The initial uptake of AsH3 with no inhibitor on bare Si(100), with buckled dimers (p(2×2)) versus amorphous HfO2 with 6.7 OH per nm² (precursor at 10 Pa) was studied in transition-state theory on optB88-vdW//r²SCAN+rVV10 (no better than guessing on published processes) (remark: r2SCAN+rVV10 missed its lab check on sticking probabilities; first steps on ideal surfaces, not a film's selectivity; one patch of a glass that a learned potential made; the limits are for a further step that takes 1 s or no time; this approach missed its lab check on selectivity; uptake on HfO2 may be too low), where its lower limit of the log10 uptake rate ratio (bare Si/HfO2) at 400 °C equals 4.9, its lower limit of the log10 uptake rate ratio (bare Si/HfO2) at 500 °C equals 2.6, its lower limit of the log10 uptake rate ratio (bare Si/HfO2) at 600 °C equals 0.9, its upper bound of log₁₀ of the uptake rate on bare silicon relative to HfO2 at 400 °C equals 15.4, its upper bound of log₁₀ of the uptake rate on bare silicon relative to HfO2 at 500 °C equals 14.5 and its upper bound of log₁₀ of the uptake rate on bare silicon relative to HfO2 at 600 °C equals 13.0.